Computed values

| compound | symmetry | system | theory | remark | result | observed |
|---|---|---|---|---|---|---|
| monoclinic AlGa₂BAs₄ | Pm | uniaxially strained by -1.5% along [100] | revPBE+D3(BJ) | - | harmonic mean of the directional hole effective masses 0.130 m_e | - |
| rhombohedral FeBiO₃ | - | biaxially strained by +3.6% in the (0001) plane | DFT-PBEsol | - | harmonic mean of the directional hole effective masses 4.558 m_e; maximum local spin moment 3.501 μB; strain energy per atom 28.79 meV atom⁻¹; avg. in-plane stress (+ = tension) 10.17 GPa | unstrained FeBiO3 (R3c): ordered moment 3.8 μB (for Fe, approximate) |
| monoclinic Zn₅CdO₆ | Cm | biaxially strained by +1.6% in the (100) plane | AM05 | - | harmonic mean of the directional hole effective masses 0.361 m_e; strain energy per atom 3.218 meV atom⁻¹; avg. in-plane stress (+ = tension) 2.514 GPa | - |
| Ba2ZrTiO6 | Pmm2 | -0.75% uniaxial strain along [001] | LAK | doubtful | harmonic mean of the directional hole effective masses 1.354 m_e | - |
| hexagonal B₂NAs | P-6m2 | - | mBJ | - | harmonic mean of the directional hole effective masses 0.143 m_e | - |
| rhombohedral AlScO₃ | R3c | uniaxially strained by +1% along [1-100] | DFT-r2SCAN | - | harmonic mean of the directional hole effective masses 1.093 m_e; strain energy per atom 0.939 meV atom⁻¹; stress along the uniaxial loading direction (positive for tension) 3.027 GPa | - |
| ScIn2BN4 | P3m1 | - | DFT-PBEsol | - | harmonic mean of the directional hole effective masses 0.417 m_e | - |
| rhombohedral HfLi₈O₆ | R-3 | - | mBJ | - | harmonic mean of the directional hole effective masses 1.838 m_e | - |
| orthorhombic GeSi₅ | Imm2 | strained +1.2% in shear between [100] and [001] | DFT-PBEsol | - | harmonic mean of the directional hole effective masses 0.203 m_e; strain energy per atom 0.658 meV atom⁻¹; shearing stress 0.857 GPa | - |
| CuBiS2 | Pnma | -3% uniaxial strain along [100] | DFT-PBE | - | harmonic mean of the directional hole effective masses 1.361 m_e; strain energy per atom 4.492 meV atom⁻¹; stress along the uniaxial loading direction (positive for tension) -2.055 GPa | - |
| Mg5ZnSe6 | P4/mmm | - | DFT-PBEsol | - | harmonic mean of the directional hole effective masses 0.463 m_e; polycrystalline shear modulus in the Voigt-Reuss-Hill approximation 44.35 GPa; Hill-averaged Young's modulus 109.1 GPa; elastic tensor component C11 126.5 GPa; elastic tensor component C12 38.58 GPa | - |
| W4STe7 | Pm | - | rev-vdW-DF2 | - | harmonic mean of the directional hole effective masses 1.887 m_e | - |
| tetragonal Hf₂Li₂O₅ | P4/mmm | - | DFT (LDA) | - | harmonic mean of the directional hole effective masses 1.635 m_e | - |
| TaVO5 | P2/m | at 5 GPa | DFT-PBEsol | - | harmonic mean of the directional hole effective masses 1.827 m_e | - |
| monoclinic Al₃P₂As | Cc | - | DFT-PBE | - | harmonic mean of the directional hole effective masses 0.311 m_e; total energy with respect to the Imm2-ordered phase -0.395 meV atom⁻¹ | - |
| orthorhombic ordered Hf₀.₅Ti₀.₅O₂ | Pmn2₁ | pressure: 6 GPa | DFT-PBE | - | harmonic mean of the directional hole effective masses 2.031 m_e | - |
| rhombohedral ordered Na₀.₅Li₀.₅NbO₃ | R3 | uniaxially strained by -1.6% along [0001] | DFT-r2SCAN | - | harmonic mean of the directional hole effective masses 2.806 m_e | - |
| monoclinic Ga₂AlLuO₆ | Cm | - | DFT-r2SCAN | doubtful | harmonic mean of the directional hole effective masses 1.002 m_e | - |
| cubic pyrochlore Y₂Ge₂O₇ | - | uniaxially strained by -1.2% along [111] | DFT-r2SCAN | doubtful | harmonic mean of the directional hole effective masses 1.569 m_e | - |
| trigonal MoW₂S₆ | P3m1 | - | DFT-r2SCAN | - | harmonic mean of the directional hole effective masses 0.711 m_e | - |
| monoclinic ordered CdSn₀.₅Si₀.₅N₂ | Pc | - | r2SCAN+rVV10 | doubtful | harmonic mean of the directional hole effective masses 0.518 m_e | - |
| tetragonal Sn₂LaKO₆ | P4/mmm | biaxially strained by +1% in the (001) plane | DFT-PBE | doubtful | harmonic mean of the directional hole effective masses 1.964 m_e | - |
| Ca2TiSnO6 | P4/mmm | - | DFT-PBEsol | doubtful | harmonic mean of the directional hole effective masses 1.095 m_e | - |
| Na2CdSnSe4 | I-42m | on the lattice of Na2CdSnTe4 | DFT-PBEsol | - | harmonic mean of the directional hole effective masses 0.775 m_e | - |